substitutional Cl at the O site in low-density amorphous InGaZnO<sub>4</sub> (ρ = 4.75 g/cm³), O site with initial bond lengths O–Zn 1.95, 2.00, 2.05 Å and O–In 2.06 Å, Fermi level at the CBM, chemical potentials from ½Cl<sub>2</sub> and ½O<sub>2</sub> by DD-PBE0 (remark: a learned potential made the glass; not checked against measurements; one site in one model; includes a lasting rearrangement of the glass) → E<sub>f</sub> (q = +1) 1.98 eV, E<sub>f</sub> (q = -1) 1.14 eV
Mo–(cyclic C(CH<sub>2</sub>)CHCHCHCHCH) fragment on the Mo(110) surface by rev-vdW-DF2 (remark: this method missed its lab check) → E<sub>f</sub> [reference phases: Mo(s), CH<sub>4</sub>(g), H<sub>2</sub>(g)] 5.40 eV
Co(PF<sub>2</sub>) on Al/Co-terminated CoAl(110) by RPBE//rev-vdW-DF2 (remark: the same calculation in rev-vdW-DF2 missed its lab check) → formation energy taking Co(s), HF(g), PH<sub>3</sub>(g) and H<sub>2</sub>(g) as the reference states -0.80 eV
Rh(EtCp) adsorbed on Rh(211) by rev-vdW-DF2 (remark: this method missed its lab check) → E<sub>f</sub> [reference phases: Rh(s), CH<sub>4</sub>(g), H<sub>2</sub>(g)] 4.69 eV
CH2C(C)O adsorbed on Ru(0001) by rev-vdW-DF2 (remark: this method missed its lab check) → formation energy (gas-phase references: CH<sub>4</sub>, H<sub>2</sub>O, H<sub>2</sub>) 3.13 eV
near-interface V_O, monoclinic HfO<sub>2</sub>(001) on amorphous SiO<sub>2</sub>, 3.5 Å into the monoclinic HfO2 from interface 2, at a site bonded to 3 Hf, Fermi level at the VBM of monoclinic HfO2, against O2 molecules by HISS (remark: one site in one model; not checked against measurements) → E<sub>f</sub> (q = 0) 6.86 eV, E<sub>f</sub> (q = -1) 13.00 eV, E<sub>f</sub> (q = -2) 19.23 eV
CH<sub>3</sub>C on Hf/N-terminated HfN(100) by RPBE//rev-vdW-DF2 (remark: the same calculation in rev-vdW-DF2 missed its lab check; the program warned about an electronic state) → ΔE<sub>form</sub> (ref. CH<sub>4</sub>(g) and H<sub>2</sub>(g)) 3.47 eV
CH<sub>2</sub>OH on Co/Si-terminated CoSi<sub>2</sub>(110) by r2SCAN+rVV10//rev-vdW-DF2 (remark: the same calculation in rev-vdW-DF2 missed its lab check) → formation energy (gas-phase references: CH<sub>4</sub>, H<sub>2</sub>O, H<sub>2</sub>) 0.81 eV
SiH2I adsorbed on Si-terminated Mo5Si3(110) by optB88-vdW//rev-vdW-DF2 (remark: the same calculation in rev-vdW-DF2 missed its lab check) → formation energy (gas-phase references: SiH<sub>4</sub>, HI, H<sub>2</sub>) -2.27 eV
CH<sub>3</sub>N on Al/Ir-terminated IrAl(110) by optB88-vdW//rev-vdW-DF2 (remark: the same calculation in rev-vdW-DF2 missed its lab check) → formation energy (gas-phase references: CH<sub>4</sub>, NH<sub>3</sub>, H<sub>2</sub>) 0.63 eV
interstitial hydrogen in amorphous indium gallium zinc oxide (In:Ga:Zn = 1:3:6), average over sites, Fermi energy at the conduction band bottom, with respect to ½H<sub>2</sub> by HSE06 (remark: a learned potential made the glass; not checked against measurements) → E<sub>f</sub> (q = +1) -0.46 eV, formation energy in charge state -1 (hydride configurations only for charge -1) 0.73 eV
IrCp adsorbed on Ir(111) precovered with 5.8 O per nm², lateral cell area: 1.03 nm² by rev-vdW-DF2 (remark: this method missed its lab check on clean surfaces) → E<sub>f</sub> [reference phases: Ir(s), CH<sub>4</sub>(g), H<sub>2</sub>(g)] 5.16 eV, E<sub>ads</sub> − E<sub>ads</sub>(clean surface), positive if weaker 0.24 eV
Zn(C<sub>2</sub>H<sub>5</sub>)<sub>2</sub>F adsorbed on the W (110) facet by rev-vdW-DF2 (remark: this method missed its lab check; an adsorbate has partly split; some starts fell apart, so it may be short-lived) → formation energy taking Zn(s), CH<sub>4</sub>(g), HF(g) and H<sub>2</sub>(g) as the reference states 0.94 eV
CH3CCHC(CH2)O adsorbed on Si-terminated NiSi2(111) by optB88-vdW//rev-vdW-DF2 (remark: the same calculation in rev-vdW-DF2 missed its lab check) → formation energy (gas-phase references: CH<sub>4</sub>, H<sub>2</sub>O, H<sub>2</sub>) 4.28 eV
one N atom replacing one O atom in amorphous In-Ga-Zn oxide (In:Ga:Zn atomic ratio 3:1:1), site: O, original coordination: 2 Zn (1.91, 1.94 Å) + 1 In (2.10 Å), Fermi level: CBM, reference states: ½N<sub>2</sub> and ½O<sub>2</sub> by r2SCAN (remark: a learned potential made the glass; not checked against measurements, and a related check on crystals missed; a single hole may be bound too weakly; one site in one model; may include the glass's own relaxation) → E<sub>f</sub> (q = 0) 4.25 eV
Co(CH<sub>3</sub>CH(CH<sub>3</sub>)NC(CH<sub>3</sub>)NC(CH<sub>3</sub>)CH<sub>3</sub>) adsorbate on CoSi(100) with mixed Co/Si termination by optB88-vdW//rev-vdW-DF2 (remark: the same calculation in rev-vdW-DF2 missed its lab check) → formation energy taking Co(s), CH<sub>4</sub>(g), NH<sub>3</sub>(g) and H<sub>2</sub>(g) as the reference states 5.61 eV